r2SCAN+rVV10 gives ordered Ga0.5Al0.5N (#33) a net magnetic moment of 0.00 μB/atom.

DFT-r2SCAN predicts that Be3N4Ta2 (#187) has a net magnetic moment of 0.00 μB/atom.

DFT-r2SCAN gives BaBi6O (#166) a net magnetic moment of 0.00 μB/atom.

DFT-r2SCAN gives anticotunnite Li2O a net magnetic moment of 0.00 μB/atom.

DFT-PBEsol gives PrCu2Al3 (P6/mmm) (remark: 4f moments left out) a net magnetic moment of 0.00 μB/atom.

r2SCAN+rVV10 gives Bi2Al4O9 (Pbam) a net magnetic moment of 0.00 μB/atom.

DFT-r2SCAN predicts that LaMg11Zn (#12) has a net magnetic moment of 0.00 μB/atom.

DFT-HSE06 predicts that Zn2GaO2N (R3m) has a net magnetic moment of 0.00 μB/atom.

DFT-HSE06 gives CaO12Ta2Ti2Zn2 (#148) a net magnetic moment of 0.00 μB/atom.

r2SCAN+rVV10 gives ordered In0.25Ga0.75S (#11) a net magnetic moment of 0.00 μB/atom.

r2SCAN+U gives Mn2Mo3O8 (P63mc) a net magnetic moment of 0.00 μB/atom.

DFT-r2SCAN gives Be2H11Si6 (#2) a net magnetic moment of 0.00 μB/atom.

r2SCAN+rVV10 predicts that NSn3Th (#129) has a net magnetic moment of 0.00 μB/atom.

r2SCAN+U gives inverse trirutile Cr2O6W a net magnetic moment of 0.00 μB/atom.

r2SCAN+rVV10 predicts that As2Cu2Ge3Te2 (#7) has a net magnetic moment of 0.00 μB/atom.

DFT-r2SCAN gives As2Sn (#58) a net magnetic moment of 0.00 μB/atom.

r2SCAN+rVV10 gives Cd3SSe2 (#9) a net magnetic moment of 0.00 μB/atom.

r2SCAN+U predicts that 9R-BaMnO3 has a net magnetic moment of 0.00 μB/atom.

r2SCAN+rVV10 gives NaPrS2SeSn (#156) (remark: 4f moments left out) a net magnetic moment of 0.00 μB/atom.

DFT-r2SCAN predicts that BiIr2SbScTa (#82) has a net magnetic moment of 0.00 μB/atom.

DFT-r2SCAN predicts that KNbMo2Si6N12 (P-62m) has a net magnetic moment of 0.00 μB/atom.

DFT-r2SCAN predicts that YScGaSbO7 (Ima2) has a net magnetic moment of 0.00 μB/atom.

DFT-r2SCAN predicts that La4MgRu (F-43m) has a net magnetic moment of 0.00 μB/atom.

DFT-r2SCAN gives VP2O7 (P21/c) (remark: the magnetic order is undecided) a net magnetic moment of 0.10 μB/atom.